DFT results

1. HfZrO₄ (hafnium zirconium oxide) (Pc), lanthanum on the hafnium site next to yttrium on the hafnium site (La_Hf–Y_Hf), polar orthorhombic phase, Hf and Zr in alternate (001) planes, charge -1, spin 1/2, about C1 symmetry, nucleus: Zr with 7 O at 2.04 to 2.30 Å, 4.04 Å from the atom with the most spin: PBEsol on HSE06 geometries (remark: this charge is never the stable one) quadrupolar coupling constant of ⁹¹Zr 22.9 MHz, Voronoi spin population of the atom 0.009 electrons
2. monoclinic ZrO₂, carbon on the oxygen site next to strontium on the zirconium site (C_O–Sr_Zr), charge +1, spin 1/2, on the O site with 3 Zr at a mean 2.09 Å, about C1 symmetry, nucleus: Zr with 7 O at 2.02 to 2.42 Å and 1 C at 2.77 Å, 2.77 Å from the atom with the most spin: HSE (remark: this charge is never the stable one) quadrupolar coupling constant of ⁹¹Zr -37.8 MHz, asymmetry parameter of the electric-field-gradient (EFG) tensor 0.71, Voronoi spin population of the atom 0.032 electrons, s-projected spin magnetization within the atom's PAW sphere 0.001 electrons, integrated d spin density inside the atomic PAW sphere 0.020 electrons, atomic f spin population ρ_f (PAW sphere) 0.001 electrons